Simulation summary

low-density amorphous InGaZnO₄ (5.24 g/cm³), O atom (bonded to 1 In and 2 Zn; to 1 In and 3 Zn without the defect; 3.91 Å from the defect) at interstitial H (charge +1; as a hydroxyl; nearest metals Zn at 2.4 Å, Zn at 2.4 Å, In at 2.7 Å, In at 2.7 Å and In at 2.7 Å) / r²SCAN (remark: not checked against measurements; a learned potential made the glass; without the cell's charged background, about 0.2 eV higher per unit of positive charge; with the core hole its sign may differ) / initial-state O 1s binding-energy shift (relative to its element's mean in the defect-free film) -0.62 eV / initial-state O 1s binding-energy shift (relative to the same atom without the defect) -0.52 eV